First-principles data

r²SCAN+rVV10 run on amorphous Si3N4 with 4.3 NH2 and 4.3 NH per nm², reaction N-H* + SiMe2(C2H4CF3)(NMe2) → N-SiMe2(C2H4CF3)* + HNMe2 (SiMe2(C2H4CF3)(NMe2) = (dimethylamino)dimethyl(3,3,3-trifluoropropyl)silane), 1.16 nm² cell (remark: its edge-sharing tetrahedra may be unusually reactive; one patch of a glass that a learned potential made; the slab has a lower form) finished: final-state (FS) bond length of the new Si–N bond = 1.73 angstrom
ωB97X-D3(BJ) run on gaseous MoF3Cl3, name: trichlorotrifluoromolybdenum finished: center-to-ligand d_min(Mo–F) = 1.824 angstrom, longest Mo–F distance from the central atom to a ligand = 1.836 angstrom, center-to-ligand d_min(Mo–Cl) = 2.244 angstrom, longest Mo–Cl distance from the central atom to a ligand = 2.256 angstrom, smallest ∠(Cl–Mo–Cl) = 92 °, largest ∠Cl–Mo–Cl = 177 °
RPBE on r²SCAN geometries run on nickel monoaluminide (space group Pm-3m), Na diffusion via vacancies, on Ni's site, paired with a vacancy of Ni (remark: the same calculation in r2SCAN missed its lab check; an upper bound) finished: activation energy of diffusion at a fixed vacancy concentration = 2.37 eV
binary-encounter-Bethe (BEB) theory on Hartree-Fock orbitals with an ωB97M-V threshold run on gaseous In(NEtMe)3, name: tris(ethylmethylamido)indium (remark: not checked against measurements) finished: total electron impact ionisation cross-section at 8 eV = 0.151 Å², total electron impact ionisation cross-section at 10 eV = 0.869 Å², total electron impact ionisation cross-section at 12 eV = 1.94 Å², total electron impact ionisation cross-section at 15 eV = 4.63 Å², total electron impact ionisation cross-section at 20 eV = 11.7 Å², total electron impact ionisation cross-section at 30 eV = 22.7 Å²
r²SCAN with HSE06 band edges run on C (space group Fd-3m), S on C's site (remark: an unsure finite-size correction; such peaks were too low in GaN) finished: luminescence band maximum for radiative capture of an electron by the defect with charge +2 = 2.39 eV
r²SCAN+rVV10 run on unsupported 2-cation-layer ZrO2 (001) slab cleaved from the tetragonal P42/nmc phase, indexed on a 3.6 × 3.6 × 5.2 Å cell, with 2 H2O taken up on each face per 26 Å² cell (remark: not checked against measurements; the film left that phase as it relaxed, and what it became depends on the search; sensitive to the arrangement of H; the k-mesh can miss a band edge) finished: two-surface average ionization energy (IE) = 5.79 eV, electron affinity averaged over both surfaces = 1.06 eV, calculated band gap E_g (counting any surface states) = 4.73 eV
HSE06 ΔSCF on r²SCAN+rVV10 geometries run on F-covered AlN(0001) (3 F per 4 topmost Al), Cl atom (bonded to Al of the surface) of reacted SiCl4 (split into Cl3Si (on F) and Cl (on Al)), coverage 1.00 per nm² (remark: its lab check passed, but had no case like this; the slab has an unscreened polarization field; the slab's own field lowers the top's lines by roughly 0.55 eV against the substrate's; other products may be lower) finished: Cl 2p3/2 binding energy (referenced to the vacuum level of the adsorbate-free surface, calibrated to one measured line) = 205.65 eV
DFT-HSE06 run on CuAu-I ordered In0.5Ga0.5As, Si atom occupying an In lattice site adjacent to a Ga-site vacancy, an ordered alloy, in its lowest form at each charge (remark: not checked against measurements) finished: lowest diagonal component of the elastic dipole tensor in its principal axes, for charge state -1 and a Fermi level at the valence band edge (positive if it swells the crystal) = -15.3 eV, elastic dipole tensor, middle principal component, q = -1, E_F at VBM, positive if the defect expands the lattice = -10.6 eV, largest principal value of the elastic dipole tensor in charge state -1 with the Fermi level at the VBM (positive for lattice expansion) = -7.5 eV
PBEsol ΔSCF on r²SCAN+rVV10 geometries run on Ru(0001) with a quarter monolayer of atomic oxygen adsorbed at hcp hollows in a (2×2) arrangement, Si atom (bonded to N and 3 C) of intact adsorbed SiMe3(NMe2), coverage 0.99 per nm² (remark: its lab check passed, but had no case like this; the hole is probably overscreened in this small cell) finished: BE(Si 2p3/2) relative to the Fermi edge with single-line experimental calibration = 100.60 eV
HSE06 ΔSCF on r²SCAN+rVV10 geometries run on amorphous Al2O3 with 7.2 OH groups/nm², surface O atom (bonded to H and Al, and to Nb of the adsorbate; 0.5 Å below the adsorbate-free surface's top heavy atom) beside intact adsorbed NbCl5, coverage 0.90 per nm² (remark: its lab check passed, but had no case like this; one small patch, and a learned potential made the glass; the surface is metastable, as it has a lower form) finished: O 1s binding energy (referenced to the vacuum level of the adsorbate-free surface, calibrated to one measured line) = 537.39 eV, O 1s binding energy shift relative to the substrate peak = 1.40 eV
optB88-vdW//r²SCAN+rVV10 run on bare Mo(110), reaction iPrOH → OiPr* + H* (by O-H scission; iPrOH = isopropanol), 1.12 nm² cell (remark: r2SCAN+rVV10 missed its lab check on barriers) finished: activation barrier relative to the adsorbed state = 0.31 eV, saddle-point energy relative to the isolated reactants = -0.77 eV
ωB97M-V//ωB97X-D3(BJ) run on gas-phase dissociation ZnMe2(thf) → ZnMe2 + THF, thf: tetrahydrofuran (remark: not checked against measurements) finished: ΔE_diss(0 K) = 0.28 eV